Formula, Space group, Case, Method, Remark, Result
TiNb5Co8Ag2, P2/m, -, GGA-PBEsol, -, net magnetic moment 0.27 μB/atom
Bi5Sb3S12, No. 6, -, PET-OMAD-S+D3(BJ) (machine-learned potential), -, bulk modulus 54 GPa
Ti5Rh4Pt (110), No. 123, film thickness 8.2 Å, DFT-LDA, doubtful: it includes the strain energy of another functional's geometry, surface energy 2.51 J/m2
tetragonal rutile vanadium(IV) oxide (001), -, film thickness 4.2 Å, r2SCAN meta-GGA, -, surface energy 1.79 J/m2
Nb14WZn, No. 123, "neutral H at an interstitial site (H(i)), 32-atom cell, μ_i = μ_i(pure element)", GGA-PBEsol, -, formation energy -0.47 eV
NbAu2, No. 191, "substitutional Y impurity at the Nb site (YNb), 1 of 9 replaced", r²SCAN+D3(BJ)-ATM, doubtful: it includes the strain energy of another functional's geometry, substitution energy -1.90 eV
Sc3SiSe2 (010), No. 15, film thickness 5.7 Å, TM, -, calculated band gap 0.00 eV
FeNb2TeS5, No. 8, -, rVV10, -, mean distance from S to its 3 nearest neighbours 2.486 Å; mean distance from Te to its 3 nearest neighbours 2.776 Å
L12 CrPt3, -, "substitutional Hf impurity at the Cr site (HfCr), 1 of 8 replaced", GGA-PBEsol, -, substitution energy -3.07 eV
LaHfGe3, P63/mmc, "neutral He interstitial, 30-atom cell, from the pure elements", DFT-LDA, doubtful: it includes the strain energy of another functional's geometry, formation energy 1.87 eV
Sc2Ni6Si (0001), No. 164, film thickness 10.6 Å, HSE06 hybrid DFT, -, density of states within about 0.2 eV of the Fermi level 0.213 states/eV per atom
SrIrZnGa, No. 160, "neutral Ir vacancy defect (VIr), cell size N_atoms = 32", GGA-PBEsol, -, density of states within about 0.4 eV of the Fermi level 0.489 states/eV per atom
Nb3V2C2N3, No. 156, "neutral C vacancy defect (Va(C)) (next to 3 Nb and 3 V), cell size N_atoms = 40", r²SCAN+SOC, -, density of states within about 0.4 eV of the Fermi level 0.459 states/eV per atom
Hf4InC2Te, No. 38, -, MACE-MPA-0 (machine-learned potential), -, volume 17.6 Å³/atom
TaPtSSe3, No. 156, "substitutional Cl impurity at the Se site (ClSe) (site 3 of 3), 1 of 12 replaced", r²SCAN+rVV10, -, substitution energy 0.24 eV
NbRu3, P63/mmc, "(0001) surface, 8.7 Å film", GGA-PBEsol, -, surface energy 2.44 J/m2
Co2NiAl3, No. 156, "neutral Ni vacancy defect (VNi), cell size N_atoms = 54", r2SCAN meta-GGA, "doubtful: the cells may differ in a second way, such as a distortion that only some of them made, so their differences needn't come from the stated change", largest shift of a host atom 0.155 Å
YB2C (100), No. 55, film thickness 13.4 Å, r²SCAN+D3(BJ), -, work function 2.96 eV
Hf3Ti2Se8Te2, -, "Sb substituting for Se (site 1 of 8) in a sheet, 1 in 16", SevenNet-0 (machine-learned potential), -, substitution energy 1.32 eV
CsRbPdS2 (010), No. 44, film thickness 11.0 Å, r2SCAN meta-GGA, -, ionization energy 3.94 eV
Na2In2GeSe6, No. 9, "substitutional Sb impurity at the Ge site (SbGe), 1 of 4 replaced", TM, doubtful: it includes the strain energy of another functional's geometry, substitution energy 1.41 eV
Ag2Te2Se, No. 12, -, GGA-PBEsol, -, calculated band gap 0.00 eV
V2Mo, -, "(110) film, about 11 Å thick, with Ge for the outermost V", HSE06 hybrid DFT, -, calculated band gap 0.00 eV
KNO2, P21/c, "(010) surface, 9.5 Å film", HSE06 hybrid DFT, -, electron affinity 1.95 eV